With B3LYP-D4/C-PCM with no outer waters, we obtain for Ce(C6H5O2)(H2O)7²⁺ (aq) (capped square antiprismatic, doublet, ligand bound by 1 phenolic O and 1 phenolic OH, protonated at coordinated phenolic O; ligand, in any protonation state: catecholate) a d(O–H) of the most positively charged hydrogen of 0.970 Å, a ZPVE of 689.8 kJ mol⁻¹ and a co-ordination number of the cerium centre of 9. Calculations on aqueous [Ni(C6H8N3O2)(H2O)3]⁺ (octahedral, triplet, ligand bound by 1 amine N, 1 carboxyl O and 1 ring N, protonated at ring N; ligand, in any protonation state: L-histidinate) with B3LYP-D4/C-PCM with no outer waters yield a d(O–H) of the most positively charged hydrogen of 0.971 Å, a ZPVE of 592.8 kJ mol⁻¹ and a co-ordination number of the nickel centre of 6. Calculations on Zn(NH3)(H2O)5²⁺ (aq) (octahedral, singlet) with B3LYP-D4/C-PCM with no outer waters yield a d(O–H) of the most positively charged hydrogen of 0.971 Å, a ZPVE of 418.0 kJ mol⁻¹ and a co-ordination number of the zinc centre of 6. Calculations on [Au(C2H3N3)(H2O)3]³⁺(aq) (square planar, singlet, ligand bound by 1 ring N, protonated at ring N; ligand, in any protonation state: 1,2,4-triazole) with B3LYP-D4/C-PCM with no outer waters yield a d(O–H) of the most positively charged hydrogen of 0.982 Å, a ZPVE of 370.7 kJ mol⁻¹ and a co-ordination number of the gold centre of 4.